Simulation summary

[DFT-PBEsol] a 4-atom Ru cluster on bare TiN(100), lowest form found, unreacted with the surface (remark: the same calculation in r2SCAN+rVV10 missed its lab check): binding energy per atom against isolated adatoms (positive if bound) = 1.09 eV, energy to detach one atom as an isolated adatom = 1.79 eV, energy per atom relative to the bulk metal = 2.12 eV, binding energy per atom against free atoms (positive if bound) = 5.64 eV, energy to split into adsorbed clusters of 2 and 2 atoms = 2.10 eV
[rev-vdW-DF2] Ag_2/ZnO(10-10) (wurtzite, bare surface), lowest-energy structure found, unreacted with the surface (remark: the same calculation in r2SCAN+rVV10 missed its lab check): binding energy per atom against isolated adatoms (positive if bound) = 0.72 eV, energy to detach one atom as an isolated adatom = 1.44 eV, energy per atom relative to the bulk metal = 0.90 eV, binding energy per atom against free atoms (positive if bound) = 1.87 eV
[r2SCAN+rVV10] Cu_6 on α-cristobalite SiO2(101) with 4.9 Cl/nm², lowest-energy structure found, unreacted with the surface (remark: this method missed its lab check): binding energy per atom against isolated adatoms (positive if bound) = 2.00 eV, energy to detach one atom as an isolated adatom = 2.75 eV, energy per atom relative to the bulk metal = 1.84 eV, binding energy per atom against free atoms (positive if bound) = 2.30 eV, energy to split into adsorbed clusters of 3 and 3 atoms = 3.27 eV
[r2SCAN+rVV10] a 2-atom Au cluster on bare GaN(10-10), lowest form found, unreacted with the surface (remark: this method missed its lab check): binding energy per atom against isolated adatoms (positive if bound) = 0.60 eV, energy to detach one atom as an isolated adatom = 1.20 eV, energy per atom relative to the bulk metal = 0.92 eV, binding energy per atom against free atoms (positive if bound) = 2.90 eV
[r2SCAN+rVV10] 2-atom Mo cluster on β-Si3N4(0001) with 6.0 Si-H and 6.0 NH per nm², lowest energy found, reactions with the surface allowed (remark: this method missed its lab check; it reacts with the surface, and a lower structure may well be missing): binding energy per atom against isolated adatoms (positive if bound) = 1.76 eV, energy per atom relative to the bulk metal = 3.34 eV, binding energy per atom against free atoms (positive if bound) = 2.65 eV
[DFT-PBEsol] Al_6 on clean β-Mo2N(001), lowest-energy structure found, unreacted with the surface (remark: the same calculation in r2SCAN+rVV10 missed its lab check): binding energy per atom against isolated adatoms (positive if bound) = 0.18 eV, energy to detach one atom as an isolated adatom = 0.09 eV, energy per atom relative to the bulk metal = -0.53 eV, binding energy per atom against free atoms (positive if bound) = 4.34 eV, energy to split into adsorbed clusters of 4 and 2 atoms = 0.40 eV, energy to split into adsorbed clusters of 3 and 3 atoms = 0.20 eV
[DFT-PBEsol] Ta3 cluster on Ru(0001), lowest-energy structure found, unreacted with the surface (remark: the same calculation in r2SCAN+rVV10 missed its lab check): binding energy per atom against isolated adatoms (positive if bound) = -0.08 eV, energy to detach one atom as an isolated adatom = -0.05 eV, energy per atom relative to the bulk metal = 0.39 eV, binding energy per atom against free atoms (positive if bound) = 8.55 eV
[rev-vdW-DF2] supported Co_4 cluster on a graphene sheet, lowest-energy structure found, unreacted with the surface (remark: the same calculation in r2SCAN+rVV10 missed its lab check): binding energy per atom against isolated adatoms (positive if bound) = 1.47 eV, energy to detach one atom as an isolated adatom = 2.16 eV, energy per atom relative to the bulk metal = 2.54 eV, binding energy per atom against free atoms (positive if bound) = 2.63 eV, energy to split into adsorbed clusters of 2 and 2 atoms = 2.35 eV
[RPBE] adsorbed gold cluster of 4 atoms on the clean W-terminated WC(0001) surface, lowest-energy structure found, unreacted with the surface (remark: the same calculation in r2SCAN+rVV10 missed its lab check; a larger cell may hold a lower, longer shape): binding energy per atom against isolated adatoms (positive if bound) = -0.05 eV, energy to detach one atom as an isolated adatom = -0.04 eV, energy per atom relative to the bulk metal = -0.52 eV, binding energy per atom against free atoms (positive if bound) = 2.98 eV, energy to split into adsorbed clusters of 2 and 2 atoms = 0.02 eV
[HSE06+D3(BJ)//r2SCAN+rVV10] Rh_2 on monolayer h-BN, lowest-energy structure found, unreacted with the surface (remark: the same calculation in r2SCAN+rVV10 missed its lab check): binding energy per atom against isolated adatoms (positive if bound) = 0.61 eV, energy to detach one atom as an isolated adatom = 1.22 eV, binding energy per atom against free atoms (positive if bound) = 1.50 eV
[DFT-PBEsol] a 3-atom Mo cluster on monolayer 1T-HfS2, lowest form found, unreacted with the surface (remark: the same calculation in r2SCAN+rVV10 missed its lab check; rests on an intact structure that is metastable against reacting with the surface): binding energy per atom against isolated adatoms (positive if bound) = -0.07 eV, energy to detach one atom as an isolated adatom = 0.69 eV, energy per atom relative to the bulk metal = 2.56 eV, binding energy per atom against free atoms (positive if bound) = 4.56 eV
[DFT-PBEsol] Rh cluster of 6 atoms on the Si(111) surface, each top Si site bearing a single CH3, lowest-energy structure found, unreacted with the surface (remark: the same calculation in r2SCAN+rVV10 missed its lab check; may include a change of the surface itself; an atom lies within the surface; includes the cost of raising sunken adatoms to the surface; rests on an intact structure that is metastable against reacting with the surface): binding energy per atom against isolated adatoms (positive if bound) = -1.87 eV, energy to detach one atom as an isolated adatom = -1.43 eV